Computed values

With r²SCAN on HSE06 geometries, we obtain for Ga on Al's site next to Li on Al's site in wurtzite AlN [P63mc] (charge 0, spin 1, about Cs symmetry, nucleus: N with 3 Al at 1.89 to 1.92 Å and 1 Li at 2.21 Å, with the most spin) (remark: in a test radical the isotropic part was over 25% off the all-electron value) an isotropic hyperfine parameter A_iso of ¹⁴N of 20.1 MHz and a dipolar hyperfine coupling T of ¹⁴N (A∥ = A_iso + 2T) of 16.4 MHz.